DFT results

Crystal & Space group & Theory & Remark & Onset of direct absorption at 1 per μm [eV] & Computed onset above band gap [eV] & Onset of direct absorption at 10 per μm [eV] & Direct absorption at 589 nm [per μm] & Efficiency of an ideal solar cell 0.5 μm thick by direct absorption [%] \\
\hline
VBO3 & P2_1/m & r²SCAN+U shifted to the HSE06 gap & - & 3.09 & 0.08 & 3.17 & 0.00 & 3.6 \\
C9H6N3O7Tb & P-1 & r²SCAN+rVV10 shifted to the HSE06 gap & 4f levels left out & 3.27 & 0.02 & 3.40 & 0.00 & 2.4 \\
VPO4 & Pnma & r²SCAN+U shifted to the HSE06 gap & - & 3.49 & 0.05 & 5.20 & 0.00 & 0.5 \\
Rb3PbIn3O8 & R-3m & r²SCAN shifted to the HSE06 gap & - & 3.43 & 0.38 & 4.02 & 0.00 & 1.6 \\